First-principles data

Task: estimate the RPBE//rev-vdW-DF2 result for Al(acac) adsorbed on Al/Sc-terminated Al3Sc(111) (acac: acetylacetonate) (remark: the same calculation in rev-vdW-DF2 missed its lab check).
Answer: formation energy relative to Al(s), CH4(g), H2O(g) and H2(g) 4.70 eV

Q: What does DFT-r2SCAN give for a Zn atom (bonded to 4 O and 1 H; to 6 O without the defect; 1.80 Å from the defect) at interstitial H (charge -1; as H on metal; nearest metals Ga at 1.8 Å, Zn at 1.8 Å, Zn at 2.0 Å, Ga at 2.7 Å and In at 3.5 Å) in amorphous InGaZnO4 generated with a cooling rate of 270 K/ps (remark: not checked against measurements; a learned potential made the glass; usually not the lowest form at this charge; without the cell's charged background, about 0.2 eV higher per unit of positive charge; with the core hole its sign may differ)?
A: The ΔE_B(Zn 1s, initial state) with respect to the pristine-film Zn average is 0.06 eV and the initial-state ΔBE(Zn 1s) vs. the same atom without the defect is 0.24 eV.

Task: estimate the scalar-relativistic LDA result for the Cs + Au system (two neutral atoms in free space) (ΔE = E_pair − ΣE_atom, lowest electronic state identified) (remark: not checked against measurements).
Answer: two-body interaction energy at 0.9 Å separation 559.0 eV, two-body interaction energy at 1 Å separation 350.7 eV, two-body interaction energy at 1.1 Å separation 221.6 eV, two-body interaction energy at 1.2 Å separation 141.3 eV, two-body interaction energy at 1.3 Å separation 90.85 eV and two-body interaction energy at 1.4 Å separation 58.63 eV

Q: What does a collision-limit estimate on ωB97M-V//PBE0-D3(BJ) give for the gas-phase reaction TaCl4(dmae) → TaCl4 + dmae (dmae: 2-dimethylaminoethoxo) (remark: not checked against measurements; unsure, as CCSD(T) disagrees)?
A: The log10 of an upper bound on the high-pressure rate constant in s⁻¹ at 200 °C is -29.6, the log10 of an upper bound on the high-pressure rate constant in s⁻¹ at 300 °C is -20.7 and the log10 of an upper bound on the high-pressure rate constant in s⁻¹ at 400 °C is -14.5.

Task: estimate the ωB97X-D3(BJ) result for gaseous BMe2I (name: iododimethylborane).
Answer: zero-point energy correction 2.118 eV

Task: estimate the scalar-relativistic r2SCAN result for the Na + Sc system (two neutral atoms in free space) (lowest electronic state found, unrestricted calculation).
Answer: total spin squared ⟨S²⟩ at an interatomic distance of 1.5 Å 2.02, total spin squared ⟨S²⟩ at an interatomic distance of 1.6 Å 2.04, total spin squared ⟨S²⟩ at an interatomic distance of 1.8 Å 2.07, total spin squared ⟨S²⟩ at an interatomic distance of 2 Å 2.10, total spin squared ⟨S²⟩ at an interatomic distance of 2.2 Å 2.13 and total spin squared ⟨S²⟩ at an interatomic distance of 2.4 Å 2.15

Task: estimate the r2SCAN+rVV10 result for the reaction Si-O + NH3 → Si-NH2 + H-O of one molecule with one Si-O bond in amorphous SiO2 (at one 1.63 Å bond picked as typical, with the attacked Si bonded to 4 O, and the leaving O to 2 Si at an angle of 125° to the bond, in the product) (remark: a learned potential made the glass; other bonds change too).
Answer: attacked-Si Bader charge 3.23 e, Bader charge q(O) of the leaving atom -1.44 e, Bader charge of the molecule-derived N -1.66 e and Bader charge of the transferred hydrogen 0.63 e

Q: What does RPBE//rev-vdW-DF2 give for iodine transfer from adsorbed Ta(NH2)I3 to the N-terminated ε-TaN(10-11) surface to form adsorbed Ta(NH2)I2 (remark: further bonds break past the saddle)?
A: The E_a from the adsorbed reactant is 0.00 eV.

Task: estimate the B2GP-PLYP-D3(BJ)//ωB97X-D3(BJ) result for the gas-phase dissociative electron attachment e⁻ + Zr(MeCp)Me(OMe) → ZrMe(OMe)⁻ + MeCp (remark: not checked against measurements; spin-contaminated).
Answer: thermochemical reaction threshold ΔE(0 K) 4.21 eV

Q: What does DFT-PBEsol give for ScIrGe (space group No. 62) (r²SCAN meta-GGA geometry, axes labelled c, a, b from longest to shortest)?
A: The average carrier speed at the Fermi level is 3.06 ×10⁵ m/s.

Task: estimate the r2SCAN+rVV10 result for a C atom (in C3H9Si; bonded to 3 H and Si; C-Si 1.86 Å; one of 2 alike) of the adsorbed product of the step SiMe3(NMe2) → SiMe3* + NMe2* on bare, unpassivated (10-10) GaN (θ = 1.01 nm⁻²) (remark: the product may have lower forms).
Answer: d_C-H 1.09 Å and height h above the top non-H atom of the adsorbate-free slab 2.9 Å

Task: estimate the rev-vdW-DF2 result for the elementary step Hf(NH)I4* → Hf(NH)I3* + I* at the Hf/N-terminated (100) surface of HfN (remark: the program warned about an electronic state).
Answer: Hf-I bond length in the transition state (breaking bond) 4.38 Å, abs(ν_imag) at the TS, rigid slab 18 cm-1, Bader charge on the adsorbate in the transition state (net) -1.49 e and zero-point energy contribution to the forward activation barrier -0.01 eV